First-principles data

oxygen vacancy (V_O) in low-density amorphous InGaZnO4 (ρ = 4.75 g/cm³) (realization no. 4 of the 168-atom cell) was studied in HSE06 (relaxed in HSE06) + transition-state theory with r2SCAN prefactors (remark: a learned potential made the glass; not checked against measurements; corrected for the glass's own relaxation), where its log10(D [cm²/s]) (q = +2, T = 100 °C) equals -21.1, its log10(D [cm²/s]) (q = +2, T = 200 °C) equals -16.9, its log10(D [cm²/s]) (q = +2, T = 300 °C) equals -14.1 and its log10(D [cm²/s]) (q = +2, T = 400 °C) equals -12.2.